a Si dangling bond (backed by three Si) with added O near the interface of SiO2 on Si0.75Ge0.25(001) strained to Si, 0.8 Å into the Si0.75Ge0.25 from interface 2 by HISS (remark: one site in one model; the site was built around H, so may be tight; a lower structure may be missing; the passivant also bonds to other atoms; not checked against measurements) → energy gain on capture of a free O atom (positive if bound) without change of the charge state -1 6.10 eV, binding energy (BE) relative to gas-phase atomic O (EF − E_VBM = 0 in Si0.75Ge0.25, positive means bound) 5.10 eV, BE w.r.t. free O atom (positive = bound, midgap EF in Si0.75Ge0.25) 5.69 eV, binding energy relative to an isolated O atom with the Fermi level at the conduction band minimum of Si0.75Ge0.25 (positive = bound) 6.10 eV